Crystal & System & Method & Remark & Bader charge of Ir (ground state) [e] & Bader charge of Ir (with the core hole, counting its charge) [e] \\
\hline
Ir(111)-(2×2) with 0.25 ML of O in fcc sites & surface Ir atom (bonded to 9 Ir, and to C of the adsorbate; 1.1 Å below the adsorbate-free surface's top heavy atom) beside reacted CF (split into CO (with O from the slab, on Ir) and F (on Ir)), coverage 0.98 per nm² & r2SCAN on r2SCAN+rVV10 geometries & other products may be lower & 0.10 & -0.06 \\